Simulation summary

Hf6AlAs2 in P-62m, (10-10) surface, 6.3 Å film by r2SCAN -> surface energy 1.8 J/m²
orthorhombic AuIn in Cmcm, (001) facet, film thickness 10.7 Å by PET-OMat-S (machine-learned potential) -> surface energy 0.6 J/m²
rhombohedral Ru4Ti3Zn in R-3m, (11-20) facet, film thickness 10.7 Å by r2SCAN -> surface energy 2.5 J/m²
tetragonal AlPdRhZr in I-4m2, (100) facet, film thickness 8.3 Å by PBEsol -> surface energy 1.9 J/m²
Fe2PtPdNi2 in P4/mmm, (110) surface, 7.4 Å film by r²SCAN+rVV10 -> surface energy 2.4 J/m²
monoclinic Co2La2Mg in C2/m, (010) facet, film thickness 11.4 Å by PBEsol -> surface energy 1.0 J/m²
tetragonal AsB3N2 in I-4m2, (100) facet, film thickness 8.5 Å by r2SCAN -> surface energy 0.4 J/m²
rhombohedral Hf3N2 in R-3c, (10-11) facet, film thickness 9.1 Å by LDA (remark: doubtful: it includes the strain energy of another functional's geometry) -> surface energy 2.9 J/m²